| crystal | space group | system | functional | remark | result | experiment |
|---|---|---|---|---|---|---|
| ordered Mg0.2Zn0.8O | I-4, #82 | +2% biaxial strain in the (001) plane, other dimensions held | PBEsol | - | hole effective mass (harmonic mean over directions) 0.524 m_e; energy relative to the unstrained structure 7.820 meV atom⁻¹; half-trace of the in-plane stress tensor (compression negative) 5.384 GPa | - |
| zinc-blende CdS | - | - | PBEsol | - | hole effective mass (harmonic mean over directions) 0.264 m_e | CdS (P63mc): hole mass = 0.8 m_e (300 K) |
| TiGeN2O | Cc, #9 | - | PBE | - | hole effective mass (harmonic mean over directions) 1.987 m_e | - |
| Al5InAs6 | P3m1, #156 | +3.6% shear strain between [1-100] and [11-20] | AM05 | - | hole effective mass (harmonic mean over directions) 0.248 m_e; energy relative to the unstrained structure 4.028 meV atom⁻¹; τ_shear 1.484 GPa | - |
| As2FeGaO6 | R3, #146 | - | PBEsol | doubtful | hole effective mass (harmonic mean over directions) 1.336 m_e | - |
| Hf2Sr2O5Te | I422, #97 | at 6 GPa | r2SCAN | - | hole effective mass (harmonic mean over directions) 0.363 m_e | - |
| Zn2CdTe3 | C222_1, #20 | - | GLLB-SC | - | hole effective mass (harmonic mean over directions) 0.205 m_e | - |
| Bi5SbTe9 | - | two-dimensional (2D) nanosheet | PBEsol+D3(BJ) | - | hole effective mass (harmonic mean over directions) 1.427 m_e | - |